Computed values

a-In-Ga-O (cation ratio In:Ga = 1:5), O atom (bonded to 1 In and 2 Ga; 2.78 Å from the defect) at an O vacancy (charge +2; the missing O was bonded to 3 Ga; nearest metals Ga at 1.7 Å, Ga at 2.1 Å, Ga at 2.2 Å, Ga at 2.5 Å and Ga at 3.3 Å)
functional: r2SCAN
remark: not checked against measurements; a learned potential made the glass; without the cell's charged background, about 0.2 eV higher per unit of positive charge; with the core hole its sign may differ
initial-state ΔBE(O 1s) vs. the O mean in the defect-free film: -0.74 eV
initial-state contribution to the O 1s binding energy shift, referenced to the same atom with no defect present: 0.12 eV

a-In-Ga-O (cation ratio In:Ga = 1:2), O atom (bonded to 1 In and 3 Ga; to 2 In and 2 Ga without the defect; 3.95 Å from the defect) at an O vacancy (charge +2; the missing O was bonded to 2 In and 1 Ga; nearest metals In at 1.6 Å, Ga at 2.6 Å, In at 2.6 Å, Ga at 3.1 Å and Ga at 3.6 Å)
functional: r2SCAN
remark: not checked against measurements; a learned potential made the glass; includes a lasting rearrangement of the glass; without the cell's charged background, about 0.2 eV higher per unit of positive charge; with the core hole its sign may differ
initial-state ΔBE(O 1s) vs. the O mean in the defect-free film: 1.04 eV
initial-state contribution to the O 1s binding energy shift, referenced to the same atom with no defect present: 1.25 eV

a-In-Zn-O (cation ratio In:Zn = 5:1), O atom (bonded to 3 In; 3.96 Å from the defect) at an O vacancy (charge +2; the missing O was bonded to 4 In; nearest metals In at 2.2 Å, In at 2.2 Å, In at 2.4 Å, In at 2.4 Å and In at 3.0 Å)
functional: r2SCAN
remark: not checked against measurements; a learned potential made the glass; without the cell's charged background, about 0.2 eV higher per unit of positive charge; with the core hole its sign may differ
initial-state ΔBE(O 1s) vs. the O mean in the defect-free film: 0.03 eV
initial-state contribution to the O 1s binding energy shift, referenced to the same atom with no defect present: 0.05 eV

amorphous InGaZnO_x (In/Ga/Zn molar ratio 1/3/6), O atom (bonded to 1 In, 2 Ga and 1 Zn; 3.20 Å from the defect) at an O vacancy holding one H (charge -1; as H on metal; the missing O was bonded to 2 Ga and 2 Zn; nearest metals Zn at 1.8 Å, Zn at 2.2 Å, Ga at 2.7 Å, Ga at 3.1 Å and Ga at 3.4 Å)
functional: r2SCAN
remark: not checked against measurements; a learned potential made the glass; it may ionize in a larger cell; metals trap two of the electrons, and in HSE06 such forms are almost never as stable as charge +1; without the cell's charged background, about 0.2 eV higher per unit of positive charge; with the core hole its sign may differ
initial-state ΔBE(O 1s) vs. the O mean in the defect-free film: 0.42 eV
initial-state contribution to the O 1s binding energy shift, referenced to the same atom with no defect present: -0.48 eV

amorphous In-Ga oxide (In:Ga = 2:1), O atom (bonded to 3 In and 1 Ga; 3.79 Å from the defect) (the higher in shift of 2 such) at interstitial H (charge +1; as a hydroxyl; nearest metals In at 2.5 Å, In at 2.6 Å, In at 2.8 Å, Ga at 2.8 Å and In at 3.1 Å)
functional: r2SCAN
remark: not checked against measurements; a learned potential made the glass; without the cell's charged background, about 0.2 eV higher per unit of positive charge; with the core hole its sign may differ
initial-state ΔBE(O 1s) vs. the O mean in the defect-free film: 0.25 eV
initial-state contribution to the O 1s binding energy shift, referenced to the same atom with no defect present: 0.09 eV

amorphous InGaZnO_x (In/Ga/Zn molar ratio 5/1/6), O atom (bonded to 2 In and 2 Zn; 3.01 Å from the defect) at an O vacancy (charge 0; the missing O was bonded to 4 Zn; nearest metals Zn at 1.6 Å, Zn at 1.6 Å, Zn at 1.7 Å, Zn at 2.1 Å and Ga at 3.5 Å)
functional: r2SCAN
remark: not checked against measurements; a learned potential made the glass; with the core hole its sign may differ
initial-state ΔBE(O 1s) vs. the O mean in the defect-free film: 0.32 eV
initial-state contribution to the O 1s binding energy shift, referenced to the same atom with no defect present: 0.05 eV

a-Ga-Zn-O (cation ratio Ga:Zn = 1:1), O atom (bonded to 2 Ga and 1 Zn; 2.69 Å from the defect) at interstitial H (charge -1; as H on metal; nearest metals Zn at 1.7 Å, Ga at 1.8 Å, Zn at 3.1 Å, Zn at 3.2 Å and Ga at 3.2 Å)
functional: r2SCAN
remark: not checked against measurements; a learned potential made the glass; usually not the lowest form at this charge; without the cell's charged background, about 0.2 eV higher per unit of positive charge; with the core hole its sign may differ
initial-state ΔBE(O 1s) vs. the O mean in the defect-free film: -0.80 eV
initial-state contribution to the O 1s binding energy shift, referenced to the same atom with no defect present: -0.26 eV

a-In-Zn-O (cation ratio In:Zn = 2:1), O atom (bonded to 3 In and 1 Zn; 3.17 Å from the defect) at an O vacancy with one H 3.3 Å away (charge -1; as H on metal; the missing O was bonded to 3 In and 1 Zn; the metals nearest to the vacant site are In at 1.8 Å, In at 1.9 Å, In at 2.0 Å, In at 3.4 Å and In at 3.5 Å)
functional: r2SCAN
remark: not checked against measurements; a learned potential made the glass; metals trap two of the electrons, and in HSE06 such forms are almost never as stable as charge +1; without the cell's charged background, about 0.2 eV higher per unit of positive charge; with the core hole its sign may differ
initial-state ΔBE(O 1s) vs. the O mean in the defect-free film: 0.14 eV
initial-state contribution to the O 1s binding energy shift, referenced to the same atom with no defect present: 0.06 eV

a-In-Zn-O (cation ratio In:Zn = 1:5), O atom (bonded to 2 In and 2 Zn; 3.16 Å from the defect) at interstitial H (charge -1; as H on metal; nearest metals Zn at 1.7 Å, Zn at 1.7 Å, Zn at 2.9 Å, Zn at 3.1 Å and Zn at 3.2 Å)
functional: r2SCAN
remark: not checked against measurements; a learned potential made the glass; usually not the lowest form at this charge; without the cell's charged background, about 0.2 eV higher per unit of positive charge; with the core hole its sign may differ
initial-state ΔBE(O 1s) vs. the O mean in the defect-free film: -0.05 eV
initial-state contribution to the O 1s binding energy shift, referenced to the same atom with no defect present: 0.16 eV

amorphous In-Zn oxide (In:Zn = 1:1), O atom (neighbours Zn at 1.97 Å (which has 3 O), Zn at 2.13 Å (5 O), Zn at 2.13 Å (4 O), In at 2.17 Å (6 O), Zn at 2.50 Å (5 O); 2.51 Å from the defect) at an O vacancy with one H 2.3 Å away (charge -1; as H on metal; the missing O was bonded to 1 In and 3 Zn; the metals nearest to the vacant site are In at 1.5 Å, Zn at 1.7 Å, Zn at 1.9 Å, Zn at 2.4 Å and Zn at 3.4 Å)
functional: r2SCAN
remark: not checked against measurements; a learned potential made the glass; it may ionize in a larger cell; metals trap two of the electrons, and in HSE06 such forms are almost never as stable as charge +1; without the cell's charged background, about 0.2 eV higher per unit of positive charge; with the core hole its sign may differ
initial-state ΔBE(O 1s) vs. the O mean in the defect-free film: 0.00 eV
initial-state contribution to the O 1s binding energy shift, referenced to the same atom with no defect present: 0.64 eV

a-Ga-Zn-O (cation ratio Ga:Zn = 2:1), O atom (bonded to 3 Ga; 2.34 Å from the defect) at interstitial H (charge +1; as a hydroxyl; nearest metals Zn at 2.4 Å, Zn at 2.5 Å, Ga at 2.6 Å, Zn at 2.7 Å and Ga at 3.0 Å)
functional: r2SCAN
remark: not checked against measurements; a learned potential made the glass; includes a lasting rearrangement of the glass; without the cell's charged background, about 0.2 eV higher per unit of positive charge; with the core hole its sign may differ
initial-state ΔBE(O 1s) vs. the O mean in the defect-free film: 0.15 eV
initial-state contribution to the O 1s binding energy shift, referenced to the same atom with no defect present: -0.30 eV

amorphous InGaZnO_x (In/Ga/Zn molar ratio 2/3/1), O atom (bonded to 3 Ga; 2.81 Å from the defect) at an O vacancy holding one H (charge +1; as H on metal; the missing O was bonded to 2 In and 2 Ga; nearest metals Ga at 1.9 Å, Ga at 2.2 Å, In at 2.4 Å, In at 2.4 Å and Zn at 3.5 Å)
functional: r2SCAN
remark: not checked against measurements; a learned potential made the glass; without the cell's charged background, about 0.2 eV higher per unit of positive charge; with the core hole its sign may differ
initial-state ΔBE(O 1s) vs. the O mean in the defect-free film: -0.83 eV
initial-state contribution to the O 1s binding energy shift, referenced to the same atom with no defect present: 0.08 eV

a-In-Zn-O (cation ratio In:Zn = 1:2), O atom (bonded to 1 In and 3 Zn; 2.54 Å from the defect) at interstitial H (charge -1; as a hydroxyl; nearest metals Zn at 2.5 Å, Zn at 2.6 Å, Zn at 2.7 Å, Zn at 2.8 Å and Zn at 2.9 Å)
functional: r2SCAN
remark: not checked against measurements; a learned potential made the glass; it may ionize in a larger cell; metals trap two of the electrons, and in HSE06 such forms are almost never as stable as charge +1; includes a lasting rearrangement of the glass; without the cell's charged background, about 0.2 eV higher per unit of positive charge; with the core hole its sign may differ
initial-state ΔBE(O 1s) vs. the O mean in the defect-free film: -0.34 eV
initial-state contribution to the O 1s binding energy shift, referenced to the same atom with no defect present: -0.10 eV

amorphous InGaZnO_x (In/Ga/Zn molar ratio 1/4/1), O atom (bonded to 3 Ga; 2.95 Å from the defect) at an O vacancy with one H 2.6 Å away (charge -1; as H on metal; the missing O was bonded to 1 In and 2 Ga; the metals nearest to the vacant site are Ga at 1.4 Å, In at 1.9 Å, Ga at 2.1 Å, Zn at 3.1 Å and Ga at 3.4 Å)
functional: r2SCAN
remark: not checked against measurements; a learned potential made the glass; metals trap two of the electrons, and in HSE06 such forms are almost never as stable as charge +1; without the cell's charged background, about 0.2 eV higher per unit of positive charge; with the core hole its sign may differ
initial-state ΔBE(O 1s) vs. the O mean in the defect-free film: -0.06 eV
initial-state contribution to the O 1s binding energy shift, referenced to the same atom with no defect present: -0.03 eV

amorphous InGaZnO_x (In/Ga/Zn molar ratio 3/2/1), O atom (bonded to 3 In and 2 Zn; to 3 In and 1 Zn without the defect; 3.96 Å from the defect) at an O vacancy holding one H (charge -1; as H on metal; the missing O was bonded to 1 In, 2 Ga and 1 Zn; nearest metals Ga at 1.8 Å, In at 1.9 Å, Ga at 2.3 Å, Zn at 2.3 Å and Ga at 3.5 Å)
functional: r2SCAN
remark: not checked against measurements; a learned potential made the glass; metals trap two of the electrons, and in HSE06 such forms are almost never as stable as charge +1; without the cell's charged background, about 0.2 eV higher per unit of positive charge; with the core hole its sign may differ
initial-state ΔBE(O 1s) vs. the O mean in the defect-free film: -0.27 eV
initial-state contribution to the O 1s binding energy shift, referenced to the same atom with no defect present: 0.02 eV

amorphous InGaZnO_x (In/Ga/Zn molar ratio 3/1/1), O atom (bonded to 4 In; 3.31 Å from the defect) at an O vacancy holding two H (charge 0; as two H on metals; the missing O was bonded to 1 In and 2 Ga; nearest metals Ga at 2.0 Å, Ga at 2.2 Å, In at 2.7 Å, In at 3.4 Å and In at 3.6 Å)
functional: r2SCAN
remark: not checked against measurements; a learned potential made the glass; with the core hole its sign may differ
initial-state ΔBE(O 1s) vs. the O mean in the defect-free film: 0.12 eV
initial-state contribution to the O 1s binding energy shift, referenced to the same atom with no defect present: 0.12 eV

amorphous In-Ga-Zn oxide (In:Ga:Zn = 5:1:3), O atom (neighbours Zn at 2.03 Å (which has 5 O), Zn at 2.06 Å (5 O), In at 2.08 Å (5 O), In at 2.32 Å (5 O)), defect-free, quenched sample 6
functional: r2SCAN
remark: not checked against measurements; a learned potential made the glass
initial-state ΔBE(O 1s) vs. the O mean in the defect-free film: -0.06 eV

amorphous In-Ga oxide (In:Ga = 3:1), O atom (bonded to 2 In and 1 Ga; 2.44 Å from the defect) (the lower in shift of 2 such) at interstitial H (charge -1; as H on metal; nearest metals In at 2.0 Å, In at 2.1 Å, In at 2.1 Å, In at 2.4 Å and In at 4.0 Å)
functional: r2SCAN
remark: not checked against measurements; a learned potential made the glass; usually not the lowest form at this charge; without the cell's charged background, about 0.2 eV higher per unit of positive charge; with the core hole its sign may differ
initial-state ΔBE(O 1s) vs. the O mean in the defect-free film: -0.47 eV
initial-state contribution to the O 1s binding energy shift, referenced to the same atom with no defect present: -0.16 eV

amorphous In-Ga-Zn oxide (In:Ga:Zn = 10:1:1), O atom (bonded to 4 In; 3.77 Å from the defect) at an O vacancy with one H 2.5 Å away (charge -1; as H on metal; the missing O was bonded to 2 In and 1 Ga; the metals nearest to the vacant site are In at 1.4 Å, Ga at 1.6 Å, In at 2.2 Å, In at 3.2 Å and In at 3.5 Å)
functional: r2SCAN
remark: not checked against measurements; a learned potential made the glass; metals trap two of the electrons, and in HSE06 such forms are almost never as stable as charge +1; without the cell's charged background, about 0.2 eV higher per unit of positive charge; with the core hole its sign may differ
initial-state ΔBE(O 1s) vs. the O mean in the defect-free film: 0.06 eV
initial-state contribution to the O 1s binding energy shift, referenced to the same atom with no defect present: 0.07 eV

amorphous In-Ga-Zn oxide (In:Ga:Zn = 1:3:2), O atom (bonded to 1 In, 1 Ga and 1 Zn; 3.60 Å from the defect) at an O vacancy holding two H (charge 0; as two H on metals; the missing O was bonded to 1 Ga and 3 Zn; nearest metals Zn at 1.7 Å, Zn at 2.0 Å, Ga at 2.3 Å, Zn at 2.9 Å and Ga at 3.2 Å)
functional: r2SCAN
remark: not checked against measurements; a learned potential made the glass; with the core hole its sign may differ
initial-state ΔBE(O 1s) vs. the O mean in the defect-free film: -0.18 eV
initial-state contribution to the O 1s binding energy shift, referenced to the same atom with no defect present: 0.06 eV

amorphous InGaZnO_x (In/Ga/Zn molar ratio 2/1/2), O atom (bonded to 1 In and 2 Ga; 2.69 Å from the defect) at interstitial H (charge -1; as H on metal; nearest metals Ga at 1.7 Å, In at 1.8 Å, Zn at 3.0 Å, In at 3.0 Å and Zn at 3.1 Å)
functional: r2SCAN
remark: not checked against measurements; a learned potential made the glass; usually not the lowest form at this charge; includes a lasting rearrangement of the glass; without the cell's charged background, about 0.2 eV higher per unit of positive charge; with the core hole its sign may differ
initial-state ΔBE(O 1s) vs. the O mean in the defect-free film: 0.26 eV
initial-state contribution to the O 1s binding energy shift, referenced to the same atom with no defect present: -0.17 eV

a-InGaZnO₄ obtained at a quenching rate of 3 K ps⁻¹, O atom (bonded to 1 In and 3 Zn; 3.78 Å from the defect) at interstitial H (charge -1; as a hydroxyl; nearest metals Ga at 2.3 Å, Zn at 2.4 Å, Zn at 2.5 Å, Zn at 2.6 Å and In at 2.6 Å)
functional: r2SCAN
remark: not checked against measurements; a learned potential made the glass; it may ionize in a larger cell; metals trap two of the electrons, and in HSE06 such forms are almost never as stable as charge +1; without the cell's charged background, about 0.2 eV higher per unit of positive charge; with the core hole its sign may differ
initial-state ΔBE(O 1s) vs. the O mean in the defect-free film: 0.15 eV
initial-state contribution to the O 1s binding energy shift, referenced to the same atom with no defect present: 0.49 eV

a-In-Zn-O (cation ratio In:Zn = 1:3), O atom (bonded to 4 Zn; 3.14 Å from the defect) at an O vacancy holding one H (charge -1; as H on metal; the missing O was bonded to 1 In and 3 Zn; nearest metals Zn at 1.9 Å, Zn at 2.0 Å, Zn at 2.1 Å, In at 2.2 Å and Zn at 3.1 Å)
functional: r2SCAN
remark: not checked against measurements; a learned potential made the glass; it may ionize in a larger cell; metals trap two of the electrons, and in HSE06 such forms are almost never as stable as charge +1; without the cell's charged background, about 0.2 eV higher per unit of positive charge; with the core hole its sign may differ
initial-state ΔBE(O 1s) vs. the O mean in the defect-free film: 0.11 eV
initial-state contribution to the O 1s binding energy shift, referenced to the same atom with no defect present: 0.17 eV

a-Ga-Zn-O (cation ratio Ga:Zn = 1:2), O atom (bonded to 1 Ga and 3 Zn; 2.95 Å from the defect) at an O vacancy (charge +2; the missing O was bonded to 1 Ga and 3 Zn; nearest metals Zn at 2.3 Å, Zn at 2.8 Å, Zn at 3.3 Å, Zn at 3.3 Å and Zn at 3.6 Å)
functional: r2SCAN
remark: not checked against measurements; a learned potential made the glass; includes a lasting rearrangement of the glass; without the cell's charged background, about 0.2 eV higher per unit of positive charge; with the core hole its sign may differ
initial-state ΔBE(O 1s) vs. the O mean in the defect-free film: 0.54 eV
initial-state contribution to the O 1s binding energy shift, referenced to the same atom with no defect present: 0.38 eV